Computed values

CaZnPb (space group P63/mmc), (10-12) surface; r²SCAN; surface energy γ: 0.6 J/m2